Computed values

We ran EV93 on Cs2HgBr3Cl (space group Cm) (remark: doubtful) and found that its hole mass (harmonic mean over directions) is 2.846 m_e.